Simulation summary

Task: estimate the rev-vdW-DF2 result for an ordered monolayer of the phosphonic acid C4H11O3P (R-PO(OH)2 → RPO3H* + ½ H2, R = butyl) on bare NiAl(110) surface (4.33 × 10¹⁴ molecules/cm², 1 per cell) (remark: this kind of calculation missed its lab check).
Answer: monolayer thickness d between the uppermost atoms of the uncoated substrate and of the molecules, neglecting H 7.4 Å

Task: estimate the rev-vdW-DF2 result for an ordered monolayer of the phosphonic acid C10H6F17O3P (R-PO(OH)2 → RPO3H* + H*, R = 1H,1H,2H,2H-perfluorodecyl, H* on a surface anion) on bare MgO(100) (2.84 molecules per nm², 1 per cell) (remark: this kind of calculation missed its lab check).
Answer: monolayer thickness d between the uppermost atoms of the uncoated substrate and of the molecules, neglecting H 13.6 Å

Task: estimate the rev-vdW-DF2 result for an ordered monolayer of the carboxylic acid C13H23F3O2 (R-COOH → RCOO* + ½ H2, R = 12,12,12-trifluorododecyl) on bare Au(111) substrate (3.43 × 10¹⁴ molecules/cm², 1 per cell) (remark: this kind of calculation missed its lab check; without the herringbone reconstruction).
Answer: monolayer thickness d between the uppermost atoms of the uncoated substrate and of the molecules, neglecting H 13.8 Å

Q: What does rev-vdW-DF2 give for an ordered monolayer of the phosphonic acid C12H27O3P (R-PO(OH)2 → RPO3* + H2, R = dodecyl) on bare Ag(111) (3.47 molecules per nm², 1 per cell) (remark: this kind of calculation missed its lab check)?
A: The monolayer thickness d between the uppermost atoms of the uncoated substrate and of the molecules, neglecting H is 12.9 Å.

Task: estimate the rev-vdW-DF2 result for an ordered monolayer of the sulfonic acid C18H38O3S (R-SO3H → RSO3* + H*, R = octadecyl, H* on a surface anion) on adsorbate-free wurtzite-structure ZnO(10-10) (2.98 × 10¹⁴ molecules/cm², 1 per cell) (remark: this kind of calculation missed its lab check).
Answer: monolayer thickness d between the uppermost atoms of the uncoated substrate and of the molecules, neglecting H 15.9 Å

Task: estimate the rev-vdW-DF2 result for an ordered monolayer of the thiol C6HF5S (R-SH → RS* + ½ H2, R = pentafluorophenyl) on bare Al(111) substrate (3.63 × 10¹⁴ molecules/cm², 2 per cell) (remark: this kind of calculation missed its lab check).
Answer: monolayer thickness d between the uppermost atoms of the uncoated substrate and of the molecules, neglecting H 6.8 Å